{"formula": "monoclinic Ge2Sb2Te3S2", "sg": "Cm", "xc": "GGA-PBEsol", "cell volume per atom [Å3/atom]": 27.4}
{"formula": "trigonal Ti3SbO2", "sg": "P-3m1", "case": "at p = 3 GPa", "xc": "PET-OMat-S (machine-learned potential)", "cell volume per atom [Å3/atom]": 12.8}
{"formula": "tetragonal BeMnSe2", "sg": "I-42d", "xc": "DFT-LDA", "cell volume per atom [Å3/atom]": 18.9}
{"formula": "orthorhombic Cu5Ni3", "sg": "Cmmm", "xc": "GGA-PBEsol", "cell volume per atom [Å3/atom]": 10.9}